Relaxed structures from a DFT study of CH3C(O)CHC(CH2)O adsorbed on Al/Ru-terminated RuAl(110)

They can include metastable forms and reference structures, such as a clean host or a free molecule. Learned potentials proposed many of the starting structures, and made any amorphous part.

A slab (Al32C5H6O2Ru32), relaxed in rev-vdW-DF2 with the first 32 atoms held:
77
Lattice="10.3674 0 0 -3.4558 9.7744 0 0 0 22.5" pbc="T T F"
Ru 0.864 1.222 6
Al 3.456 1.222 6
Ru 6.048 1.222 6
Al 8.639 1.222 6
Al 0 3.665 6
Ru 2.592 3.665 6
Al 5.184 3.665 6
Ru 7.776 3.665 6
Ru -0.864 6.109 6
Al 1.728 6.109 6
Ru 4.32 6.109 6
Al 6.912 6.109 6
Al -1.728 8.553 6
Ru 0.864 8.553 6
Al 3.456 8.553 6
Ru 6.048 8.553 6
Al 0 0 8.116
Ru 2.592 0 8.116
Al 5.184 0 8.116
Ru 7.776 0 8.116
Ru -0.864 2.444 8.116
Al 1.728 2.444 8.116
Ru 4.32 2.444 8.116
Al 6.912 2.444 8.116
Al -1.728 4.887 8.116
Ru 0.864 4.887 8.116
Al 3.456 4.887 8.116
Ru 6.048 4.887 8.116
Ru -2.592 7.331 8.116
Al 0 7.331 8.116
Ru 2.592 7.331 8.116
Al 5.184 7.331 8.116
Ru 0.876 1.227 10.195
Al 3.454 1.216 10.21
Ru 6.058 1.225 10.223
Al 8.649 1.218 10.21
Al 0.006 3.658 10.208
Ru 2.602 3.658 10.208
Al 5.195 3.673 10.197
Ru 7.79 3.664 10.206
Ru -0.877 6.095 10.19
Al 1.727 6.095 10.178
Ru 4.315 6.119 10.23
Al 6.902 6.098 10.2
Al -1.73 8.572 10.214
Ru 0.865 8.554 10.232
Al 3.443 8.538 10.273
Ru 6.022 8.546 10.292
Al 0.071 0.016 12.301
Ru 2.6 0.047 12.331
Al 5.191 0.062 12.284
Ru -0.841 2.441 12.297
Al 6.92 2.439 12.315
Al 1.699 2.456 12.334
Ru 4.278 2.513 12.27
Ru 0.876 4.89 12.274
Al 3.467 4.913 12.328
Ru 6.073 4.864 12.301
Ru -2.549 7.277 12.261
Al -0.013 7.31 12.27
Ru 7.738 0.024 12.422
Al -1.701 4.857 12.35
Ru 2.523 7.261 12.419
Al 5.205 7.276 12.448
O 1.037 9.452 13.95
O 5.207 8.466 13.995
C 1.483 8.184 14.317
C 3.95 8.94 14.313
C 2.89 7.932 14.44
C 7.36 0.572 14.571
H 6.419 0.987 14.937
H 8.27 1.048 14.943
H -0.5 7.467 14.868
H 3.166 7.07 15.06
C 0.533 7.471 15.252
H 0.847 6.434 15.43
H 0.521 8.02 16.211

A slab (Al32C5H6O2Ru32), relaxed in rev-vdW-DF2 with the first 32 atoms held:
77
Lattice="10.3674 0 0 -3.4558 9.7744 0 0 0 22.5" pbc="T T F"
Ru 0.864 1.222 6
Al 3.456 1.222 6
Ru 6.048 1.222 6
Al 8.639 1.222 6
Al 0 3.665 6
Ru 2.592 3.665 6
Al 5.184 3.665 6
Ru 7.776 3.665 6
Ru -0.864 6.109 6
Al 1.728 6.109 6
Ru 4.32 6.109 6
Al 6.912 6.109 6
Al -1.728 8.553 6
Ru 0.864 8.553 6
Al 3.456 8.553 6
Ru 6.048 8.553 6
Al 0 0 8.116
Ru 2.592 0 8.116
Al 5.184 0 8.116
Ru 7.776 0 8.116
Ru -0.864 2.444 8.116
Al 1.728 2.444 8.116
Ru 4.32 2.444 8.116
Al 6.912 2.444 8.116
Al -1.728 4.887 8.116
Ru 0.864 4.887 8.116
Al 3.456 4.887 8.116
Ru 6.048 4.887 8.116
Ru -2.592 7.331 8.116
Al 0 7.331 8.116
Ru 2.592 7.331 8.116
Al 5.184 7.331 8.116
Ru 0.888 1.212 10.216
Al 3.476 1.234 10.202
Al 8.676 1.265 10.164
Al 0.006 3.658 10.221
Ru 2.588 3.668 10.202
Al 5.186 3.653 10.2
Ru 7.772 3.675 10.203
Ru -0.869 6.089 10.195
Al 1.734 6.115 10.206
Ru 4.32 6.106 10.225
Al 6.901 6.111 10.183
Al -1.737 8.542 10.19
Al 3.413 8.491 10.239
Ru 6.029 8.566 10.249
Ru 6.07 1.189 10.273
Ru 0.86 8.566 10.262
Ru 7.715 0.029 12.233
Ru -2.534 7.235 12.25
Ru 2.509 0.044 12.265
Ru 9.518 2.395 12.285
Ru 4.297 2.49 12.284
Al 6.923 2.472 12.329
Al -1.662 4.819 12.349
Ru 0.907 4.904 12.288
Al 3.5 4.88 12.326
Ru 6.094 4.889 12.288
Al -0.025 7.334 12.263
Al 5.208 7.284 12.339
Al 1.708 2.483 12.359
Al 6.906 9.722 12.399
Al 5.103 0.061 12.466
Ru 2.588 7.253 12.567
O 5.6 8.754 13.672
C 4.393 9.229 14.248
O 1.494 9.488 14.283
C 3.478 8.082 14.438
C 1.243 7.096 14.457
C 2.054 8.275 14.451
H 0.169 7.279 14.597
H 8.726 1.255 15.047
H 1.594 6.196 14.968
H 3.873 7.232 15.013
C 8.022 0.465 15.347
H 7.052 0.922 15.584
H 4.951 9.745 16.258

A slab (Al32C5H6O2Ru32), relaxed in rev-vdW-DF2 with the first 32 atoms held:
77
Lattice="10.3674 0 0 -3.4558 9.7744 0 0 0 22.5" pbc="T T F"
Ru 0.864 1.222 6
Al 3.456 1.222 6
Ru 6.048 1.222 6
Al 8.639 1.222 6
Al 0 3.665 6
Ru 2.592 3.665 6
Al 5.184 3.665 6
Ru 7.776 3.665 6
Ru -0.864 6.109 6
Al 1.728 6.109 6
Ru 4.32 6.109 6
Al 6.912 6.109 6
Al -1.728 8.553 6
Ru 0.864 8.553 6
Al 3.456 8.553 6
Ru 6.048 8.553 6
Al 0 0 8.116
Ru 2.592 0 8.116
Al 5.184 0 8.116
Ru 7.776 0 8.116
Ru -0.864 2.444 8.116
Al 1.728 2.444 8.116
Ru 4.32 2.444 8.116
Al 6.912 2.444 8.116
Al -1.728 4.887 8.116
Ru 0.864 4.887 8.116
Al 3.456 4.887 8.116
Ru 6.048 4.887 8.116
Ru -2.592 7.331 8.116
Al 0 7.331 8.116
Ru 2.592 7.331 8.116
Al 5.184 7.331 8.116
Ru 0.859 1.203 10.188
Al 3.464 1.237 10.242
Al 8.637 1.209 10.192
Al 0.014 3.68 10.228
Ru 2.606 3.67 10.235
Ru 7.779 3.659 10.24
Ru -0.871 6.101 10.215
Al 1.7 6.103 10.209
Ru 4.316 6.139 10.189
Al 6.903 6.091 10.159
Al -1.727 8.545 10.22
Ru 0.854 8.545 10.197
Ru 6.056 8.548 10.205
Al 3.445 8.579 10.21
Ru 6.032 1.258 10.261
Al 5.198 3.688 10.291
Al 3.519 4.979 12.192
Ru -0.803 2.344 12.282
Al 1.732 2.414 12.262
Al 7.001 2.402 12.317
Al -1.627 4.802 12.319
Ru 7.699 7.204 12.274
Al -0.099 7.327 12.332
Ru 2.487 7.377 12.273
Al 5.104 7.354 12.318
Ru -0.856 9.747 12.307
Al 1.735 9.767 12.301
Ru 4.393 9.751 12.295
Ru 0.899 4.922 12.358
Al -3.392 9.68 12.35
Ru 4.274 2.456 12.512
Ru 6.109 4.983 12.523
O 6.072 2.415 13.916
O 2.731 4.838 13.874
C 3.705 3.888 14.193
C 6.229 3.751 14.36
C 5.03 4.514 14.43
C 3.316 2.564 14.527
H 2.247 2.414 14.721
H 8.284 3.495 14.987
H 3.975 1.948 15.143
H 5.021 5.411 15.061
C 7.337 3.911 15.367
H 7.494 4.97 15.613
H 7.072 3.362 16.288

A slab (Al32C5H6O2Ru32), relaxed in rev-vdW-DF2 with the first 32 atoms held:
77
Lattice="10.3674 0 0 -3.4558 9.7744 0 0 0 22.5" pbc="T T F"
Ru 0.864 1.222 6
Al 3.456 1.222 6
Ru 6.048 1.222 6
Al 8.639 1.222 6
Al 0 3.665 6
Ru 2.592 3.665 6
Al 5.184 3.665 6
Ru 7.776 3.665 6
Ru -0.864 6.109 6
Al 1.728 6.109 6
Ru 4.32 6.109 6
Al 6.912 6.109 6
Al -1.728 8.553 6
Ru 0.864 8.553 6
Al 3.456 8.553 6
Ru 6.048 8.553 6
Al 0 0 8.116
Ru 2.592 0 8.116
Al 5.184 0 8.116
Ru 7.776 0 8.116
Ru -0.864 2.444 8.116
Al 1.728 2.444 8.116
Ru 4.32 2.444 8.116
Al 6.912 2.444 8.116
Al -1.728 4.887 8.116
Ru 0.864 4.887 8.116
Al 3.456 4.887 8.116
Ru 6.048 4.887 8.116
Ru -2.592 7.331 8.116
Al 0 7.331 8.116
Ru 2.592 7.331 8.116
Al 5.184 7.331 8.116
Ru 0.889 1.216 10.21
Ru 6.062 1.227 10.22
Al 8.664 1.245 10.197
Al 0.02 3.67 10.208
Ru 2.597 3.672 10.21
Al 5.171 3.654 10.207
Ru 7.778 3.667 10.18
Ru -0.873 6.09 10.221
Ru 4.298 6.114 10.211
Al 6.89 6.099 10.2
Al 3.446 8.536 10.214
Al -1.741 8.556 10.199
Ru 6.039 8.56 10.216
Al 3.459 1.224 10.271
Al 1.719 6.107 10.252
Ru 0.85 8.558 10.263
Al -0.201 7.366 12.246
Al 6.996 2.437 12.297
Ru -0.83 2.487 12.292
Al 1.75 2.487 12.291
Al 3.448 4.849 12.299
Ru 6.03 4.848 12.279
Al 8.562 4.891 12.301
Ru 7.635 7.365 12.268
Al 1.948 9.731 12.276
Ru 4.485 9.747 12.257
Al 0.085 0.075 12.358
Ru 4.346 2.444 12.369
Ru 0.874 4.897 12.385
Ru 2.624 7.332 12.443
Al 5.133 7.26 12.372
Ru 2.58 0.015 12.479
O 4.911 0.862 13.838
O 0.332 6.416 13.828
C 1.08 7.577 14.105
C 3.706 0.34 14.311
C 0.061 8.693 14.264
C 2.395 7.478 14.626
H -0.749 8.338 14.914
H 2.695 6.516 15.049
H 2.816 8.361 15.109
H 3.069 2.213 15.172
C 3.096 1.145 15.431
H 2.073 0.811 15.649
H 3.71 1.022 16.341

A slab (Al32C5H6O2Ru32), relaxed in rev-vdW-DF2 with the first 32 atoms held:
77
Lattice="10.3674 0 0 -3.4558 9.7744 0 0 0 22.5" pbc="T T F"
Ru 0.864 1.222 6
Al 3.456 1.222 6
Ru 6.048 1.222 6
Al 8.639 1.222 6
Al 0 3.665 6
Ru 2.592 3.665 6
Al 5.184 3.665 6
Ru 7.776 3.665 6
Ru -0.864 6.109 6
Al 1.728 6.109 6
Ru 4.32 6.109 6
Al 6.912 6.109 6
Al -1.728 8.553 6
Ru 0.864 8.553 6
Al 3.456 8.553 6
Ru 6.048 8.553 6
Al 0 0 8.116
Ru 2.592 0 8.116
Al 5.184 0 8.116
Ru 7.776 0 8.116
Ru -0.864 2.444 8.116
Al 1.728 2.444 8.116
Ru 4.32 2.444 8.116
Al 6.912 2.444 8.116
Al -1.728 4.887 8.116
Ru 0.864 4.887 8.116
Al 3.456 4.887 8.116
Ru 6.048 4.887 8.116
Ru -2.592 7.331 8.116
Al 0 7.331 8.116
Ru 2.592 7.331 8.116
Al 5.184 7.331 8.116
Ru 0.855 1.242 10.209
Al 3.454 1.205 10.192
Al 8.631 1.199 10.22
Al 0.021 3.686 10.197
Ru 2.609 3.669 10.199
Al 5.206 3.663 10.19
Ru -0.865 6.12 10.206
Al 1.726 6.105 10.223
Ru 4.315 6.106 10.213
Al 6.925 6.11 10.187
Ru 0.856 8.54 10.189
Al 3.442 8.549 10.21
Ru 6.024 8.546 10.21
Al -1.736 8.564 10.202
Ru 6.072 1.225 10.294
Ru 7.812 3.639 10.311
Al -3.413 9.76 12.239
Al 1.737 2.442 12.299
Ru 4.254 2.478 12.259
Ru 0.843 4.893 12.293
Ru 5.947 4.993 12.256
Al -0.011 7.327 12.348
Ru 2.556 7.349 12.296
Ru 7.766 7.339 12.291
Al 5.157 7.395 12.334
Ru -0.851 9.77 12.305
Al 1.677 9.758 12.298
Ru -0.773 2.428 12.377
Al 3.395 4.917 12.37
Al 8.592 4.966 12.374
Ru 4.337 9.758 12.425
Al 6.818 2.574 12.498
O 8.297 3.665 13.82
O 6.856 1.367 13.988
C 8.049 0.794 14.347
C -0.991 3.01 14.394
C 9.271 1.589 14.472
H 0.332 4.711 14.603
C 4.531 9.163 14.596
H 3.579 8.744 14.928
H -0.279 1.081 14.992
H 5.422 8.675 15
C -0.033 3.836 15.191
H 0.835 3.239 15.5
H -0.533 4.238 16.09
